AuIn3 (space group Pm-3n), on the lattice of AuTl3 by r²SCAN+SOC -> average DOS within approximately ±0.2 eV of the Fermi level 0.391 states/eV per atom
LiGaSSe, two-dimensional crystal, with the lattice vectors of InGaSSe by PBE (remark: doubtful) -> ionisation energy 5.81 eV